Calculated properties

compound  space group  method  result
rhombohedral CsBO2  R-3c  r2SCAN  energy offset between the first and second valence bands 0.00 eV
rhombohedral MnNiTe3  R-3  HSE06  theoretical bandgap 0.00 eV
tetragonal SrRbAs  P4/nmm  r²SCAN+rVV10 shifted to the HSE06 gap  n∞ 2.37; optical permittivity ε_opt 5.63; refractive index at a wavelength of 589 nm 2.88; double refraction at long wavelengths 0.034; Δn at 589 nm 0.098; lowest photon energy with direct absorption coefficient α_dir ≥ 1 μm⁻¹ 2.11 eV
monoclinic C9H8ClCoN3O3  Cc  r²SCAN+rVV10  density of states effective mass for electrons 9.7 m₀; effective DOS Nc (T = 300 K) 7.6e+20 cm⁻³; energy distance to the next-lowest conduction band with the same spin orientation 0.00 eV; energy offset to the CBM of the other spin channel 0.26 eV; hole effective mass 7.1 m₀; effective hole mass for density of states calculations 3.7 m₀